{"formula": "gaseous Co(CO)(NO)(NMe3)⁺", "case": "doublet, cation of: carbonyl(nitrosyl)(trimethylamine)cobalt", "xc": "ωB97X-D3(BJ)", "Co-C distance (center to ligand) [Å]": 1.927, "shortest Co-N distance (center to ligand) [Å]": 1.840, "longest Co-N distance (center to ligand) [Å]": 2.020, "smallest C-Co-N angle [degrees]": 102, "largest C-Co-N angle [degrees]": 149, "N-Co-N angle [degrees]": 108}